DFT results

Crystal & Space group & System & Method & Remark & Result \\
\hline
gaseous Ga(dmae) & - & name: (2-dimethylaminoethoxo)gallium & ωB97M-V without VV10//ωB97X-D3(BJ) & - & permanent dipole moment (PDM) 4.26 D \\
an isolated pair of neutral H and B atoms & - & lowest electronic state found, the interaction energy over the bare nuclei's repulsion & scalar-relativistic r²SCAN & not checked against measurements & V(r)/[Z₁Z₂e²/(4πε₀r)] at a separation of 0.05 Å 0.782; V(r)/[Z₁Z₂e²/(4πε₀r)] at a separation of 0.07 Å 0.713; V(r)/[Z₁Z₂e²/(4πε₀r)] at a separation of 0.1 Å 0.629; V(r)/[Z₁Z₂e²/(4πε₀r)] at a separation of 0.125 Å 0.573; V(r)/[Z₁Z₂e²/(4πε₀r)] at a separation of 0.15 Å 0.526; V(r)/[Z₁Z₂e²/(4πε₀r)] at a separation of 0.2 Å 0.452 \\
the reaction NH3* + O* → NH2* + OH* on Ru(0001) precovered with 7.9 O per nm² & - & 1.02 nm² cell & harmonic transition-state theory on RPBE//rev-vdW-DF2 & no saddle was found on the path & log10 of the reverse rate constant in s⁻¹ at 300 °C, per site at unit coverages 10.8 \\
Y$_{2}$O$_{3}$(111) (bixbyite, fluorinated, 3.1 bridging F/nm²) & - & etch step HCl(g) → Cl (on 3 Y) + H (on 1 O) (HCl splitting its H-Cl bond, starting over Y and O), 1.94 nm² cell & r²SCAN+rVV10 & - & ΔZPE of reaction, from isolated reactants to product 0.14 eV \\
OH-terminated SiO$_{2}$(101) (α-cristobalite, single silanols, 4.9 OH nm⁻²) & - & etch step (*O)3SiH + HCl(g) → (*O)2SiHCl + *OH (HCl breaking the Si-O back bond), 1.63 nm² cell & r²SCAN+rVV10 & charges from the smooth valence density & q$_{Bader}$(TS) summed over the atoms from the gas -0.07 e; Bader charge summed over all atoms from the incoming gas in the adsorbed-product configuration -0.09 e \\
C & Fd-3m & Ni on C's site, net spin 1 μB at charge +1 and 2 μB at charge 0 & HISS & the spin is unsure; this method missed its lab check & (+/0) defect level above the top of the valence band 1.55 eV; (+/0) defect level below the bottom of the conduction band 4.47 eV \\
cobalt & P6$_{3}$/mmc, no. 194 & freestanding (11-20) thin film (t = 0.74 nm), 6 atomic layers & RPBE on rescaled PBEsol geometries & - & DOS at E$_{F}$ 0.875 states/(eV atom) \\
splitting of Si(OH)$_{3}$-OGe(OH)$_{3}$ (model cluster for the oxide of SiGe) at its Si–O bond with HF$_{2}$⁻ as the etchant in aqueous medium & - & 3 further explicit waters, etchant at 1 mol/L, associative path & ωB97M-V/SMD//B3LYP-D4 & this method missed its lab check & ΔG‡ at 25 °C (maximum rise in G from the reactants or any prior minimum) 42.6 kJ/mol; per-bond log10 TST rate (rate in s⁻¹) for 1 M etchant at T = 25 °C 5.3; Eyring log(k$_{2}$/M⁻¹ s⁻¹) per bond at 25 °C and infinite dilution 5.3 \\
monoclinic zirconia & P2$_{1}$/c, no. 14 & Zr self-interstitial (Zr$_{\mathrm{i}}$), charge -1, spin 1/2, about C1 symmetry, nucleus: Zr with 7 O at 2.10 to 2.36 Å and 1 Zr at 2.63 Å, 5.11 Å from the atom with the most spin & PBEsol on HSE06 geometries & hardly checked against measurements for such a metal; much of the isotropic part may be the PAW potential's error; the isotropic part is numerically unsure by about 3 MHz; the orbital term is left out, and may be large; the isotropic part lacks core polarization & ⁹¹Zr Fermi contact term A$_{iso}$ 14.4 MHz \\
8-formula-unit anatase TiO$_{2}$ supercell with 1 Zr substituted for Ti & - & stress-free, space group P-42m, the ideal anatase cell's axes a ≤ b & LDA & the same calculation in r2SCAN+rVV10 missed its lab check & soft phonon frequency for polarization along a 109 cm^-1; soft-mode frequency along the b axis 109 cm^-1; soft TO mode frequency for E ∥ c 309 cm^-1; relative weight of the soft mode in the phonon part of the permittivity (E ∥ a) 0.18; proportion of the ionic dielectric response along b arising from the soft phonon 0.18; proportion of the ionic dielectric response along c arising from the soft phonon 0.42 \\
amorphous TiO$_{2}$ surface bearing 4.1 OH groups per nm² & - & reaction [C6H6N]* + TiCl4 → Cl* + [C6H6N]TiCl3 at a full inhibitor layer of aniline (bound by aniline + OH* → C6H6N* + H2O; 2.7 per nm²), less one molecule per cell,, 1.46 nm² cell & optB88-vdW//r²SCAN+rVV10 & not checked against measurements; in the adsorbed product the ligand only bridges to the surface; one patch of a glass that a learned potential made & ΔE$_{rxn}$ (separated reactants → adsorbed products) -1.11 eV \\
amorphous InGaZnO4 (cooled at 270 K/ps) & - & O atom (bonded to 2 In and 1 Ga; to 3 In and 1 Ga without the defect; 3.39 Å from the defect) at interstitial H (charge +1; as a hydroxyl; nearest metals Ga at 2.5 Å, In at 2.7 Å, Zn at 3.0 Å, In at 3.2 Å and Ga at 3.6 Å) & LAK on r²SCAN geometries & such values missed their lab check; a learned potential made the glass; the sign means little, as η is near 1 & ¹⁷O quadrupolar coupling constant C_Q -4.41 MHz \\
ZnS & F-43m & cleavage on the (111) plane, cut between atomic planes 2.34 Å apart, with Zn outermost on one side and S on the other & PBEsol on rescaled r²SCAN geometries & not checked against measurements; may be of another magnetic state & rigid-block cohesive strength estimated at the separation of maximum traction in r2SCAN 16.8 GPa \\
Si(CF$_{3}$)Cl → SiCl + CF$_{3}$ (gas phase) & - & - & CCSD(T)//ωB97X-D3(BJ) & not checked against measurements & BDE(0 K) 2.94 eV \\
aqueous cleavage of the Si-H bond of Si-H at a corner of a ten-atom cage cut from silicon and capped with H, as on a (111) face (a cluster model of silicon) by water & - & 3 further explicit waters, in pure water, associative path & LC-ωPBE-D3(BJ)/SMD//B3LYP-D4 & this method missed its lab check; in ωB97M-V/SMD it lies below a neighboring minimum, so is no barrier from that side & G(TS1) − ΣG(isolated reactants) at 25 °C (Si–O bond formation and 2 H transfers) 120.5 kJ/mol \\
interstitial H$_{2}$ molecule in amorphous In-Ga-Zn oxide (In:Ga:Zn = 4:1:1) & - & Fermi level at the conduction band minimum, against H2 gas & HSE06 (relaxed in HSE06) & a learned potential made the glass; not checked against measurements & std. dev. of E$_{form}$ among sites neighboring voids where H$_{2}$ does not dissociate (charge 0) 0.16 eV \\
cubic BaNbO$_{3}$ & - & r2SCAN structure & LAK + Boltzmann transport with a constant relaxation time & the same calculation in r2SCAN missed its lab check on Hall coefficients for a constant mean free path & ordinary Hall coefficient for ω$_{cτ}$ ≪ 1 at 295 K (R$_{H}$ < 0 for electrons) -3.19 ×10⁻¹⁰ m³/C \\
neutral P atom interacting with a neutral Nb atom in vacuum & - & lowest electronic state found, relative to the separate atoms & scalar-relativistic PBE0 & not checked against measurements & interaction potential at an internuclear distance of 0.2 Å 11189.0 eV; interaction potential at an internuclear distance of 0.25 Å 6850.7 eV; interaction potential at an internuclear distance of 0.3 Å 4476.1 eV; interaction potential at an internuclear distance of 0.35 Å 3099.1 eV; interaction potential at an internuclear distance of 0.4 Å 2235.5 eV; interaction potential at an internuclear distance of 0.45 Å 1612.4 eV \\
molybdenum & Im-3m, no. 229 & freestanding [111]-oriented nanowire, 2.11 nm in diameter,, 61 atoms per repeat, 300 K, current along the wire & PBEsol on rescaled r²SCAN geometries & not checked against measurements; the k-mesh may miscount a channel & ballistic Landauer conductance 55.6 G₀; area-specific ballistic conductance G$_{bal}$/A 1.25 ×10¹⁵ S/m²; ballistic conductance per unit area normalised by its bulk value 0.967; fraction of bulk conductivity at the same constant scattering time 0.682 \\
clean (10-10) face of AlN & - & reaction AlCl3(g) → AlCl2* + Cl* (dissociative adsorption; AlCl2 goes to the N atom and Cl to the Al atom) at two bonded surface atoms (bare Al and bare N), 1.23 nm² cell & RPBE//r²SCAN+rVV10 & r2SCAN+rVV10 missed its lab check on barriers & activation energy from the adsorbed state 0.09 eV; energy of the transition state above the separated reactants -2.77 eV; reverse activation barrier E$_{a}$(rev) 0.27 eV \\
hexagonal gallium nitride & - & Mn-for-Ga substitution (Mn$_{\mathrm{Ga}}$), net spin 3 μB at charge +1 and 4 μB at charge 0 & DD-r²SCAN & such values missed their lab check & photoluminescence linewidth at 0 K for recombination of a conduction-band electron with the defect in charge state +1 0.51 eV \\
IrAl & Pm-3m, no. 221 & Pd_Ir at the (110) APB, with a shift of 1/2[1-11], after sliding sideways from the ideal structure & r2SCAN & not checked against measurements & segregation energy at the site closest to the fault plane (negative = bound) -0.775 eV \\
amorphous 3:2:1 indium-gallium-zinc oxide & - & In atom (with a share of the trapped electrons; neighbours O at 2.16, 2.21 and 2.46 Å; nearest metal Ga at 3.00 Å; 1.43 Å from the defect) at an O vacancy (charge 0; the missing O was bonded to 3 In and 1 Ga; nearest metals In at 1.4 Å, Ga at 2.1 Å, In at 2.3 Å, In at 2.6 Å and Zn at 3.3 Å) & r2SCAN & a learned potential made the glass; it may ionize in a larger cell & defect-induced increase in the s-electron population of the atom's sphere 0.27 \\
layer of adsorbed SiH$_{3}$ on Si-terminated hexagonal MoSi$_{2}$(10-11) & - & 1.07 nm² cell & r²SCAN+rVV10//rev-vdW-DF2 & not checked against measurements; the surface itself rearranges; at best metastable in rev-vdW-DF2 & average formation energy per adsorbed species at 7.5 per square nanometre, relative to SiH$_{4}$ and H$_{2}$ in the gas phase -0.35 eV; average formation energy per adsorbed species at 8.4 per square nanometre, relative to SiH$_{4}$ and H$_{2}$ in the gas phase -0.31 eV \\
bare TiN (100) substrate & - & C atom (bonded to 2 H and 2 C; one of 2 alike) of intact adsorbed BuOH, coverage 0.86 per nm² & r²SCAN on r²SCAN+rVV10 geometries & the hole is probably overscreened in this small cell & final-state Bader charge of C, including the core-hole charge -1.08 e; Bader electrons gained by the adsorbate upon core-hole creation (overestimates the charge transfer) 0.52 \\
amorphous GaZnO_x (Ga/Zn = 2/1) & - & Ga atom (bonded to 4 O; 3.60 Å from the defect) at interstitial H (charge -1; as a hydroxyl; nearest metals Ga at 2.5 Å, Ga at 2.5 Å, Zn at 2.6 Å, Zn at 2.7 Å and Ga at 3.1 Å) & HSE06 on r²SCAN geometries & such values missed their lab check; a learned potential made the glass; metals trap two of the electrons, and in HSE06 such forms are almost never as stable as charge +1; includes a lasting rearrangement of the glass; the sign means little, as η is near 1 & gallium-71 quadrupolar coupling C_Q -6.4 MHz \\
aqueous deprotonation reaction [VO$_{2}$(H$_{3}$PO$_{4}$)(H$_{2}$O)$_{3}$]⁺ → [VO$_{2}$(H$_{2}$PO$_{4}$)(H$_{2}$O)$_{3}$] + H⁺ & - & ligand, in any protonation state: phosphate & DLPNO-CCSD(T)/CBS//B3LYP-D4 plus ωB97M-V/SMD solvation with no outer waters and a literature proton hydration energy & the same calculation in ωB97M-V/SMD missed its lab check; the method's mean absolute error on like measurements is 4.4 log units & ionisation constant pKa at 25 °C -4.6 \\
Nb$_{4}$N$_{3}$ & I4/mmm, no. 139 & Al diffusion by exchange with a vacancy, on Nb's site, paired with a vacancy of Nb & RPBE on r²SCAN geometries & the same calculation in r2SCAN missed its lab check & activation energy for diffusion with a frozen-in vacancy concentration 3.13 eV \\
Cu monomer on W(110) with a quarter of the first-layer atoms replaced by Cr & - & - & transition-state theory on r²SCAN+rVV10 with PBEsol's prefactor & not checked against measurements; the slab's magnetism may be an artefact; the added element's arrangement is assumed & surface-diffusion hop rate per path, lowest-barrier direction, 25 °C 2.8e+06 s⁻¹; surface-diffusion hop rate per path, lowest-barrier direction, 100 °C 4.1e+07 s⁻¹; surface-diffusion hop rate per path, lowest-barrier direction, 250 °C 8.6e+08 s⁻¹; surface-diffusion hop rate per path, lowest-barrier direction, 400 °C 4.6e+09 s⁻¹ \\
single Na adatom on free-standing graphene containing a reconstructed V2(555-777) divacancy & - & - & rev-vdW-DF2 on r²SCAN+rVV10 geometries & the same calculation in r2SCAN+rVV10 missed its lab check & E$_{b}$ at the lowest-energy site, relative to the free atom (positive = bound) 1.91 eV; transition-state energy for penetration relative to the free atom 7.16 eV; most favourable site energy, adatom on the perfect sheet taken as zero -1.20 eV; transition-state energy for passing through the sheet, relative to an adatom on the pristine sheet 7.87 eV \\
PhSH adsorbed on bare θ-TaN(0001), ending in Ta & - & coverage 1.12 per nm², intact & rev-vdW-DF2 & the surface is metastable, as it has a lower form; at best metastable, as a reacted form is lower in r2SCAN+rVV10 & min. d(C–Ta), adsorbate C to surface Ta 2.17 angstrom \\
atomic O adsorbed on fluorinated wurtzite ZnO(10-10), with 11.9 F per nm² & - & coverage 0.75 per nm² & r²SCAN+rVV10 & the surface is metastable, as it has a lower form; a bond of the surface opens & sum of the net atomic Bader charges over the adsorbate -0.71 e; shift in the local vacuum level above the surface upon adsorption -0.08 eV; absolute value of the Hirshfeld magnetic moment on the adsorbate 0.00 μB \\